Simulation summary

[optB88-vdW//r²SCAN+rVV10] amorphous SiO₂ with 4.1×10¹⁴ OH/cm², (ethylcyclopentadienyl)(pyrrolyl)ruthenium adsorbed on a full inhibitor layer of bis(dimethylamino)dimethylsilane (bound by SiMe2(NMe2)2 + H* → SiC4H12N* + C2H7N; 2.1 per nm²), less one molecule per cell,, in-plane cell area 1.45 nm² (remark: not checked against measurements; one patch of a glass that a learned potential made; the reference layer relaxed to a lower form; the slab has a lower form): E_ads of the molecule (negative = bound) = -1.37 eV
[r²SCAN+rVV10] amorphous Al₂O₃ with 7.2×10¹⁴ OH/cm², MoO2Cl2 adsorbed on a full inhibitor layer of trichloro(propyl)silane (bound by Si(nPr)Cl3 + H* → SiC3H7Cl2* + HCl; 2.7 per nm²), less one molecule per cell,, in-plane cell area 1.11 nm² (remark: not checked against measurements; one patch of a glass that a learned potential made; the slab has a lower form): E_ads of the molecule (negative = bound) = -1.13 eV
[r²SCAN+rVV10] bare Ru(0001), MoCl5 adsorbed, 1.01 nm² cell: E_ads of the molecule (negative = bound) = -5.96 eV
[r²SCAN+rVV10] bare W(110) surface, tricarbonyl(cycloheptatriene)molybdenum adsorbed on a full inhibitor layer of aniline (bound by aniline → C6H6N* + ½ H2; 2.0 per nm²), in-plane cell area 1.48 nm² (remark: not checked against measurements): E_ads of the molecule (negative = bound) = -1.21 eV
[ωB97M-V//r²SCAN+rVV10] amorphous HfO₂ with 6.7×10¹⁴ OH/cm², ZrCl4 adsorbed, in-plane cell area 1.19 nm² (remark: not checked against measurements; includes a surface proton's move; one patch of a glass that a learned potential made): E_ads of the molecule (negative = bound) = -2.85 eV
[rev-vdW-DF2//r²SCAN+rVV10] bare Cu(111) surface, RuO4 adsorbed on a full inhibitor layer of butylamine (bound by BuNH2 → C4H10N* + ½ H2; 6.1 per nm²), in-plane cell area 1.48 nm² (remark: not checked against measurements; it binds more strongly between the inhibitors; the adsorbed precursor is ionized, so this holds only at about one per cell): E_ads of the molecule (negative = bound) = -0.74 eV
[rev-vdW-DF2//r²SCAN+rVV10] β-Si₃N₄(0001) with 6.0 OH/nm² and 6.0 NH/nm², MoO2Cl2 adsorbed on a full inhibitor layer of bis(dimethylamino)dimethylsilane (bound by SiMe2(NMe2)2 + H* → SiC4H12N* + C2H7N; 2.0 per nm²), less one molecule per cell,, in-plane cell area 1.50 nm² (remark: not checked against measurements; the slab has a lower form): E_ads of the molecule (negative = bound) = -0.75 eV
[optB88-vdW//r²SCAN+rVV10] bare Mo(110) surface, diethylzinc adsorbed, in-plane cell area 1.12 nm² (remark: not checked against measurements): E_ads of the molecule (negative = bound) = -1.68 eV
[r²SCAN+rVV10] 1 ML H(fcc)/Co(0001), H2 adsorbed, in-plane cell area 0.84 nm² (remark: not checked against measurements): E_ads of the molecule (negative = bound) = -0.04 eV
[RPBE//r²SCAN+rVV10] bare TiN(100) slab, SiH2I2 adsorbed, in-plane cell area 1.16 nm² (remark: not checked against measurements): E_ads of the molecule (negative = bound) = -1.10 eV